Calculated properties

DFT (PBE) gives a (112̄0)-oriented surface of rhombohedral GeTe (t_film = 16.9 Å) a computed band-gap energy of 0.66 eV. In the lab, bulk GeTe (R3m) shows an optical gap of 0.8 eV (crystalline, approximate absorption edge, probably Burstein-shifted above the true gap).

DFT (PBE) gives the (11-20) surface of In2Al3As5 (space group R3m) (8.3 Å film) a computed band-gap energy of 1.17 eV.